| Formula | Symmetry | System | Theory | Remark | Result |
|---|---|---|---|---|---|
| Pt6GaGe | I-42m | +1.6% biaxial strain in the (001) plane | TM | - | DOS near EF (about ±0.2 eV) 0.534 states/eV per atom |
| Mg4Sn3 | Immm | at 1.5 GPa | DFT-r2SCAN | - | DOS near EF (about ±0.2 eV) 0.364 states/eV per atom |
| Nb4W2Ta3 | P-3m1 | on the lattice of Nb4W2Mo3 | LDA (VWN) | doubtful | DOS near EF (about ±0.2 eV) 0.964 states/eV per atom |
| LuNi5 | P6/mmm | - | DFT-r2SCAN | - | DOS near EF (about ±0.2 eV) 0.736 states/eV per atom; spin polarisation near the Fermi level -52.11 %; maximum spin magnetic moment on a single atom 0.456 Bohr magnetons |
| Mn7InN2 | P4/mmm | - | DFT-r2SCAN | - | DOS near EF (about ±0.2 eV) 0.516 states/eV per atom; spin polarisation near the Fermi level 27.18 %; maximum spin magnetic moment on a single atom 3.323 Bohr magnetons |
| SrAu2Ga2 | P4/nmm | at 1 GPa | DFT (LDA) | - | DOS near EF (about ±0.2 eV) 0.428 states/eV per atom |
| Hf2Rh2GaAl | P-6m2 | - | optB88-vdW | - | DOS near EF (about ±0.2 eV) 0.715 states/eV per atom |
| HfO | P-62m | - | DFT-r2SCAN | - | DOS near EF (about ±0.2 eV) 0.024 states/eV per atom |
| NaGaBi | C2/m | +1.2% shear strain between [100] and [010] | DFT-HSE06 | - | DOS near EF (about ±0.2 eV) 0.042 states/eV per atom |
| Ti3SbO2 | P-3m1 | at 6 GPa | DFT-PBEsol | - | DOS near EF (about ±0.2 eV) 0.799 states/eV per atom |
| CaPdAlGe | R3m | - | revTPSS | - | DOS near EF (about ±0.2 eV) 0.521 states/eV per atom; ⟨vF⟩ 5.054 10⁵ m/s |
| Zr2Al3 | Fdd2 | - | DFT-r2SCAN | - | DOS near EF (about ±0.2 eV) 0.519 states/eV per atom |
| Ru4RhNi | P3m1 | - | DFT-r2SCAN | - | DOS near EF (about ±0.2 eV) 0.986 states/eV per atom |
| HfTiSSe3 | Pm | +4.5% shear strain between [010] and [100] | OFR2 | - | DOS near EF (about ±0.2 eV) 0.082 states/eV per atom |
| CoSc2O | R-3m | -2% uniaxial strain along [0001] | DFT-PBEsol | - | DOS near EF (about ±0.2 eV) 0.660 states/eV per atom; ⟨vF⟩ 3.283 10⁵ m/s; E(ε) − E(0) 3.160 meV per atom; uniaxial normal stress (compression negative) -4.180 GPa |
| Au3Cu4Si | P4/mmm | - | DFT-PBEsol | - | DOS near EF (about ±0.2 eV) 0.299 states/eV per atom |
| LaY3Ag2 | P4/mmm | - | DFT-PBEsol | - | DOS near EF (about ±0.2 eV) 1.149 states/eV per atom |
| Bi2O2Te | I4/mmm | +2.4% biaxial strain in the (100) plane, other dimensions held | DFT-r2SCAN | - | DOS near EF (about ±0.2 eV) 0.039 states/eV per atom; E(ε) − E(0) 11.34 meV per atom; avg. in-plane stress (+ = tension) 3.720 GPa |
| Sr2Ti2Sb2OF2 | I4/mmm | +1.5% biaxial strain in the (001) plane | DFT-PBEsol | - | DOS near EF (about ±0.2 eV) 0.406 states/eV per atom; E(ε) − E(0) 4.184 meV per atom; avg. in-plane stress (+ = tension) 2.262 GPa |
| ordered Mg0.5Zn0.5Se | P4/mmm | - | BEEF-vdW | - | DOS near EF (about ±0.2 eV) 0.317 states/eV per atom; ⟨vF⟩ 2.859 10⁵ m/s; G_VRH 35.34 GPa; Young's modulus (Voigt–Reuss–Hill average) 88.76 GPa; single-crystal elastic constant C11 108.9 GPa; single-crystal elastic constant C12 33.28 GPa |
| FeRh2Al3 | P4/mmm | +1.8% shear strain between [100] and [001] | WC | - | DOS near EF (about ±0.2 eV) 0.527 states/eV per atom |
| Ca6AlSnO2 | Fm-3m | +3% biaxial strain in the (001) plane | SCAN | - | DOS near EF (about ±0.2 eV) 0.384 states/eV per atom |
| Cu3Ni3Sn2 | Pm | -2.4% biaxial strain in the (010) plane | DFT-PBEsol | - | DOS near EF (about ±0.2 eV) 0.451 states/eV per atom; E(ε) − E(0) 13.22 meV per atom; avg. in-plane stress (+ = tension) -7.054 GPa |
| MoWO5 | Amm2 | - | DFT-PBEsol | - | DOS near EF (about ±0.2 eV) 0.316 states/eV per atom |
| UCuP2 | I4/mmm | - | v2-sregTM | - | DOS near EF (about ±0.2 eV) 0.855 states/eV per atom; spin polarisation near the Fermi level 64.03 %; maximum spin magnetic moment on a single atom 1.813 Bohr magnetons |
| ordered PbGe0.75Sn0.25 | Cmm2 | +2% biaxial strain in the (100) plane | optPBE-vdW | - | DOS near EF (about ±0.2 eV) 0.318 states/eV per atom |
| ordered Al0.5In0.5N | P21/m | - | r²SCAN+rVV10 | - | DOS near EF (about ±0.2 eV) 0.189 states/eV per atom |
| CaAuBi | P4/nmm | - | WC | - | DOS near EF (about ±0.2 eV) 0.258 states/eV per atom |
| CaCu3PdZn2 | Fmm2 | +0.8% biaxial strain in the (001) plane | vdW-DF | doubtful | DOS near EF (about ±0.2 eV) 0.356 states/eV per atom |
| Cu3Se2 | R32 | +3.6% biaxial strain in the (0001) plane | SCAN | - | DOS near EF (about ±0.2 eV) 0.653 states/eV per atom |
| CaRuC | P4/nmm | - | TPSS | - | DOS near EF (about ±0.2 eV) 0.443 states/eV per atom |
| CaLaGaGe | Amm2 | - | r²SCAN+SOC | - | DOS near EF (about ±0.2 eV) 0.402 states/eV per atom; ⟨vF⟩ 3.420 10⁵ m/s |